Calculated properties

* ZrTiVN3 (P3m1), -1.5% biaxial strain in the (11-20) plane: PBEsol+DMFT largest screened d-shell local moment in the paramagnetic phase 1.368 μB, max. d-shell μ_inst 2.150 μB, quasiparticle mass enhancement 2.676
* Au4Ni (Immm), keeping the PdAu4 lattice: PBEsol+DMFT largest screened d-shell local moment in the paramagnetic phase 0.585 μB, max. d-shell μ_inst 1.025 μB, quasiparticle mass enhancement 2.497